First-principles data

Within DFT-r2SCAN, tetragonal Ti4NbNi4P4 in I4/m is found to have an area fraction of {001} facets in the Wulff shape of 3 %.
Within r2SCAN+rVV10, Zn2TeSe in P-4m2 is found to have an area fraction of {001} facets in the Wulff shape of 0.0 %.
tetragonal Y2Sc2O in P4/mmm was studied in r2SCAN+rVV10, where its area fraction of {001} facets in the Wulff shape equals 8.3 %.
kesterite Ag2ZnGeS4 in I-4 was studied in r2SCAN+rVV10, where its area fraction of {001} facets in the Wulff shape equals 0.0 %.
Within r2SCAN+rVV10, stannite silver zinc tin sulfide is found to have an area fraction of {001} facets in the Wulff shape of 17.2 %.
Within r2SCAN+rVV10, famatinite (Cu3SbS4) is found to have an area fraction of {001} facets in the Wulff shape of 1.4 %.
tetragonal ordered Mg0.8Hg0.2Se in I-4m2 was studied in r2SCAN+rVV10, where its area fraction of {001} facets in the Wulff shape equals 41.2 %.
Within DFT-r2SCAN, tetragonal Ce3Cr2N6 in I4/mmm is found to have an area fraction of {001} facets in the Wulff shape of 9.3 %.
Within r2SCAN+rVV10, Hf3Zn2Ga10Al in C2 (remark: with most of the surface rearranged) is found to have an area fraction of {001} facets in the Wulff shape of 13.8 %.
rutile-type osmium dioxide was studied in DFT-r2SCAN, where its area fraction of {001} facets in the Wulff shape equals 0.0 %.
tetragonal Zr2Rh5ZnB2 in P4/mbm was studied in DFT-r2SCAN, where its area fraction of {001} facets in the Wulff shape equals 0.2 %.
tetragonal NdPtGa3 in I-4m2 was studied in r2SCAN+rVV10, where its area fraction of {001} facets in the Wulff shape equals 0.4 %.
tetragonal Li2HgSiSe4 in I-42m (face: (0 0 1)) was studied in DFT-r2SCAN (remark: with most of the surface rearranged), where its area fraction of {001} facets in the Wulff shape equals 1.9 %.
Within r2SCAN+rVV10, stannite Cu2HgGeTe4 is found to have an area fraction of {001} facets in the Wulff shape of 9.7 %.
tetragonal ordered Mg0.5Cd0.5SnAs2 in I-4 was studied in r2SCAN+rVV10, where its area fraction of {001} facets in the Wulff shape equals 1.3 %.
rhombohedral YTa3C4 in R-3m (face: (0 0 1)) was studied in DFT-r2SCAN, where its area fraction of {001} facets in the Wulff shape equals 0.0 %.